Calculated properties

organosilicate glass (SiCOH) with one methyl group to each Si (modelled as Si22C22O33H66), reaction Si-CH3 + HCl → Si-Cl + CH4 of one molecule with one Si-CH3 bond, at one 1.84 Å bond picked as typical, with the attacked Si bonded to 3 O and 1 C, and the leaving C to 3 H and 1 Si at angles of 110°, 111° and 112° to the bond
functional: transition-state theory on r²SCAN+rVV10
remark: not checked against measurements; the glass is a bond-switching model; no tunnelling or back reaction
log₁₀(k0/s⁻¹) at 900 °C, with the zero-point term absorbed into the prefactor k0: 11.8

H2Se adsorbed on the clean α-Al2O3(0001) surface, molecularly adsorbed at 0.73 per nm²
functional: rev-vdW-DF2//r²SCAN+rVV10
remark: not checked against measurements; at best metastable, as a reacted form is lower in r2SCAN+rVV10
electronic adsorption energy ΔE_ads, exothermic negative: -0.89 eV

otherwise H-saturated Si(110), reaction GeCl2(g) → GeCl2* (addition to dangling bonds; the Ge atom bridges the two sites) at two bonded surface atoms (bare Ge and bare Ge), 1.25 nm² supercell
functional: HSE06-D3(BJ)//r²SCAN+rVV10 with a CCSD(T) cluster correction
remark: r2SCAN+rVV10 missed its lab check on barriers; a barrierless path may exist
ΔE‡ (from the adsorbed state): 0.20 eV
transition-state energy relative to the separated reactants: -0.62 eV
reverse barrier: 0.44 eV

gas-phase reaction HfI4 + Si(OSiH3)3 → HfI3 + SiI(OSiH3)3, second reactant: a molecular model of an E′ centre, which is a threefold Si with an unpaired electron; surface modeled: silica
functional: ωB97X-D3(BJ)
Hf–I bond distance (reacting bond, first reactant): 2.64 Å
Mayer's bond order for the reacting hafnium-iodine bond in the first-listed reactant: 1.26
Hirshfeld charge q_Hf in reactant 1: 0.39 e

amorphous SiO2 capped with amorphous HfO2, O atom (bonded to 2 Si at 1.63 Å with an angle of 129°; 6.0 Å into the amorphous SiO2 from the interface) in a stack
functional: r²SCAN ΔSCF on HSE06 geometries
remark: atoms' shifts narrowly missed their lab check; one small model of the interface; includes this model's interface dipole
O 1s BE shift (reference: mean peak position inside the amorphous HfO2 film): 1.73 eV

non-crystalline InGaZnO4, In atom (bonded to 5 O; 3.93 Å from the defect) at interstitial H (charge +1; as a hydroxyl; nearest metals Ga at 2.5 Å, In at 2.6 Å, In at 2.8 Å, Zn at 2.8 Å and Ga at 2.8 Å)
functional: HSE06 on r²SCAN geometries
remark: such values missed their lab check, which had only other elements; a learned potential made the glass
¹¹⁵In nuclear quadrupole coupling constant (C_Q): 463 MHz

gaseous CH3CH2CH3, 10 Pa in 100 Pa of N2
functional: unimolecular rate theory on CCSD(T)//PBE0-D3(BJ)
remark: the same calculation in ωB97M-V missed its lab check on main-group rates
upper bound on the total one-step unimolecular decomposition rate constant, as log10(k/s⁻¹), at 100 °C: -32.0
upper bound on the total one-step unimolecular decomposition rate constant, as log10(k/s⁻¹), at 200 °C: -21.1
upper bound on the total one-step unimolecular decomposition rate constant, as log10(k/s⁻¹), at 300 °C: -14.1
upper bound on the total one-step unimolecular decomposition rate constant, as log10(k/s⁻¹), at 400 °C: -9.2
T at which k_uni,max = 0.01 s⁻¹ (upper bound, all one-step unimolecular decomposition channels): 655 °C

reaction Mo((CH3)3CN)(NH)* → Mo((CH3)3CNH)N* on Mo/N-terminated β-Mo2N(001)
functional: RPBE//rev-vdW-DF2
remark: this method puts whole depositions too far uphill; the program warned about an electronic state
energy change of the surface reaction, each species adsorbed on its own: 0.57 eV

Ge (Fd-3m) substitutionally doped with 1.4×10²¹ cm⁻³ As (3.12 at.%), periodic charge-neutral doping, pristine r2SCAN lattice constants, SOC not included, using the L-valley conduction band edge
functional: TASK on r²SCAN geometries
remark: not checked against measurements
ratio of doped to pristine band group velocity at the Fermi level, with supercell folding corrected for: 0.99
spectral weight of the unfolded band at the Fermi surface: 81 %
As character of the band at the Fermi surface: 8.5 %
projection of the pristine host band onto the atom the dopant replaces, at the Fermi surface: 3.1 %

defect pyrochlore phase of PbZrO3, stress-free, space group Ima2
functional: r²SCAN+rVV10
remark: not checked against measurements; the defect-pyrochlore cell's phonons weren't tested
smallest lattice constant: 10.934 Å
intermediate lattice parameter: 10.934 Å
largest lattice constant: 11.191 Å
unit-cell volume per formula unit (V/Z): 83.61 Å3
maximum atomic displacement from ideal positions: 2.16 Å

Au (gold) in Fm-3m, No. 225, vacancy–Zr defect pair (V_Au–Zr_Au), lowest-energy structure on the migration pathway
functional: RPBE
remark: the same calculation in PBEsol missed its lab check
trace of the relaxation volume tensor: -4.1 Å3

gas-phase reaction HfI4 + Si(NH2)(OSiH3)3 → Hf(NHSi(OSiH3)3)I3 + HI, second reactant: a molecular model of an amino group on oxide; surface modeled: silicon oxynitride
functional: ωB97M-V//ωB97X-D3(BJ)
remark: not checked against measurements; another of the model's groups binds in the highest saddle, which may lie too low
activation enthalpy at 298 K relative to the separated reactants on the singlet surface: 8.7 kJ mol⁻¹

gaseous Rh(CO)3, name: tricarbonylrhodium
functional: ωB97M-V without VV10//ωB97X-D3(BJ)
dipole moment μ: 0.49 D

pair of neutral N and Cr atoms in vacuum, lowest state found, E(AB) − E(A) − E(B)
functional: scalar-relativistic LDA
remark: not checked against measurements
energy relative to the separated atoms at R = 1.4 Å: -5.256 eV

Si(110) surface with all other sites capped by H, band of the Si-H stretch of SiH bonded to three Si (one mode per cell) at the reacting site before the step SiH2Cl* → SiH* + HCl(g) (at two bonded surface atoms (Ge-SiH2Cl and Ge-H)), 1.3 nm² surface cell
functional: r²SCAN+rVV10
average length of the bonds undergoing the stretching vibration: 1.497 Å
Cartesian IFC between the bonded atoms in the bond direction: 15.5 eV/Å²

amorphous InGaZn4O7 capped with amorphous HfO2, model's 7 O atoms bonded to one Ga, one In and one Zn in the amorphous InGaZn4O7 in a stack
functional: PBEsol on HSE06 geometries
remark: atoms' shifts narrowly missed their lab check; one small model of the interface
average initial-state O 1s core-level shift relative to the mean binding energy inside the amorphous InGaZn4O7: -0.26 eV
lowest initial-state contribution to the oxygen 1s chemical shift from the mean peak position inside the amorphous InGaZn4O7: -0.52 eV
highest initial-state O 1s binding energy shift with respect to the average inside the a-InGaZn4O7: -0.02 eV

AlMe3 adsorbed on bare wurtzite ZnO(10-10), coverage 0.75 per nm², intact
functional: ωB97M-V//r²SCAN+rVV10
remark: not checked against measurements; at best metastable, as a reacted form is lower in r2SCAN+rVV10
adsorption energy with respect to half a free trimethylaluminium dimer: -2.02 eV

Mo (molybdenum) in Im-3m, No. 229, (6 5 -1) surface plane, non-reconstructed, misoriented from the (110) plane
functional: RPBE on rescaled PBEsol geometries
remark: not checked against measurements
surface energy per unit area: 2.77 J/m2

B1 zirconium carbide, r2SCAN-optimized geometry
functional: PBEsol
ρ₀λ product (constant mean free path approximation): 30.8 ×10⁻¹⁶ Ω m²

cubic cadmium telluride, Cu substitutional on Cd, using elemental reference phases for the atomic chemical potentials
functional: HSE06
remark: not checked against measurements
formation energy with the Fermi level at midgap: 0.97 eV
q minimizing the formation energy E_f(q) at EF = Eg/2 above the VBM: -1 e
formation energy in the 0 charge state with the Fermi level at the valence band maximum: 1.52 eV
formation energy in the -1 charge state with the Fermi level at the valence band maximum: 1.76 eV

polar o-HfO2 co-doped on the cation sublattice with La (6.25%) and Ta (6.25%), film orientation (001), 0% biaxial strain, Hf28La2Ta2O64 simulation cell, one quasi-random structure
functional: r²SCAN+rVV10
V/N_cation: 33.76 Å3
average polar anion displacement relative to the fluorite structure: 0.280 Å
σ∥ (mean in-plane stress, tensile positive): 0.1 GPa

wurtzite gallium nitride, Li substitutional on Ga, μ_tot(q = 0) = 2 μB, μ_tot(q = -1) = 1 μB
functional: r2SCAN
remark: this method missed its lab check
acceptor level (−1/0) above Ev: 0.27 eV
acceptor level (−1/0) below Ec: 2.10 eV
experiment: GaN (P63mc): defect level above the valence band = 0.75 eV (for Li, acceptor, approximate, from broad PL band assuming conduction band to acceptor recombination, photoluminescence)

1T-hafnium disulfide in P-3m1, No. 164, interstitial W
functional: HSE06
remark: a lower state may be missing; a charge may not be stable; a further charge may be stable; this method missed its lab check
highest stable charge state: 4 e

bare Ru(0001), benzenethiol adsorbed, 1.01 nm² cell, gas at 10 Pa
functional: transition-state theory on optB88-vdW//r²SCAN+rVV10
remark: not checked against measurements
log₁₀ of the equilibrium fractional surface coverage of the undissociated molecule at 250 °C, reactions excluded: 0.0